Computed values

crystal & space group & case & functional & remark & result \\
\hline
a shorted capacitor of tetragonal (P4mm) KNbO3 (001) between IrO2-ended SrIrO3(001) electrodes & - & 17 cation planes thick, ending in KO, cubic perovskite SrIrO3 strained to fit the film, abrupt single-domain model & r²SCAN+rVV10 & this method missed its lab check; sensitive to spin; includes any change in the interface's bonding & n-type Schottky barrier for P away from the electrode relative to P toward it 0.89 eV; change in electron Schottky barrier height on polarization reversal, scaled to a thick film (P away from minus toward the electrode) 1.71 eV; effective charge-screening length l$_{eff}$ 0.200 Å \\
the reaction AlCpI* → Al(Cp)* + I* on Al-terminated Al3Ta(110) & - & - & RPBE//rev-vdW-DF2 & this method puts whole depositions too far uphill & reaction energy at infinite separation of the adsorbed species 0.14 eV \\
beta-Si3N4 & P63/m & Mn on Si's site, charge +1, spin 1, about Cs symmetry, nucleus: Si with 4 N at 1.72 to 1.76 Å, 3.09 Å from the atom with the most spin, mean of 2 alike & DD-PBE0 on HSE06 geometries & the isotropic part lacks core polarization & isotropic HFCC of ²⁹Si -7.00 MHz; anisotropic HF interaction constant b for ²⁹Si (defined by A∥ = a + 2b) -0.91 MHz \\
amorphous SiO$_2$ surface bearing 4.1 OH groups per nm² & - & reaction O-H* + HfCl4 → O-HfCl3* + HCl at a full inhibitor layer of trimethoxy(phenyl)silane (bound by SiPh(OMe)3 + H* → SiC8H11O2* + CH4O; 2.1 per nm²), less one molecule per cell,, 1.45 nm² supercell, gas pressure 10 Pa & transition-state theory on optB88-vdW//r²SCAN+rVV10 & not checked against measurements; one patch of a glass that a learned potential made; the reference layer relaxed to a lower form; the slab has a lower form; with estimated vibrations & Arrhenius activation energy of the reaction from the adsorbed state at 250 °C 0.67 eV; log k (base 10, k in s⁻¹) for the surface reaction from the adsorbed state at 250 °C 6.7; log k$_b$ (base 10, backward reaction, s⁻¹) at 250 °C 10.5; Arrhenius activation energy for product desorption into the gas phase at 250 °C 0.35 eV; log10 of the first-order rate constant for desorption of the gaseous product in s⁻¹ at 250 °C 12.3; log10 of the reaction probability at 250 °C 0.0 \\
electron-impact ion-pair formation from gas-phase RuF3Cl giving RuF2Cl⁺ and F⁻ & - & - & PBE0-D3(BJ)//ωB97X-D3(BJ) & not checked against measurements; a ground state's spin is unsure & minimum energy thermochemically required for the reaction at 0 K 10.11 eV \\
Al-doped t-HfO$_2$ (P42/nmc) with 6.25% cation substitution, 1.56% charge-compensating and 1.56% uncompensated O vacancies per O site & - & relaxed lattice parameters and positions (zero stress), one Hf$_{30}$Al$_2$O$_{62}$ SQS, no configurational averaging & DFT (PBEsol) & the same calculation in r2SCAN+rVV10 missed its lab check; the tetragonal cell is distorted, and is tetragonal only on average & relative energy (polar Pca2_1 phase = 0) 29.7 meV per formula unit \\
pair of neutral Mn and Co atoms in vacuum & - & state: lowest found, energy reference: free atoms & scalar-relativistic Hartree-Fock & not checked against measurements & interatomic potential at 1.2 Å 32.48 eV; interatomic potential at 1.3 Å 24.05 eV; interatomic potential at 1.4 Å 17.46 eV; interatomic potential at 1.5 Å 12.70 eV; interatomic potential at 1.6 Å 9.485 eV; interatomic potential at 1.8 Å 5.710 eV \\
amorphous HfO$_2$ surface bearing 6.7 OH groups per nm² & - & reaction [C2H5O]* + MoCl5 → Cl* + [C2H5O]MoCl4 at a full inhibitor layer of ethanol (bound by EtOH + OH* → C2H5O* + H2O; 5.9 per nm²), 1.19 nm² supercell, gas pressure 10 Pa & transition-state theory on HSE06-D3(BJ)//r²SCAN+rVV10 & not checked against measurements; an unconfirmed saddle; its electronic state is in doubt; one patch of a glass that a learned potential made; with estimated vibrations & log10 of the net rate per site in s⁻¹ at 250 °C, ignoring competing reactions -6.1; log10 of the net rate per site in s⁻¹ at 400 °C, ignoring competing reactions -5.2; log10 of the net rate per site in s⁻¹ at 550 °C, ignoring competing reactions -4.6 \\